crystal  space group  theory  E_f [eV atom⁻¹]
Fe3GaB  No. 12  r2SCAN  -0.11